Simulation summary

Formula; Symmetry; Functional; Result
AlLiTe₂; I4̄2d; DFT-r2SCAN; r2SCAN-calculated ε_inf 5.56
AlEuF₅; C2/c; r²SCAN+U, with Eu²⁺ and U = 5 eV; "position of the lowest unoccupied 4f level (r2SCAN+U) 15.0 eV; top of the occupied 4f states (r2SCAN+U) 4.3 eV"